Q: What does PBEsol give for an isolated Mo adatom on Cu(100) covered with 0.25 ML of I (remark: the same calculation in r2SCAN+rVV10 missed its lab check on metal adatoms; the added element's arrangement is assumed)?
A: The adsorption energy from the free atom (negative if bound) is -3.852 eV.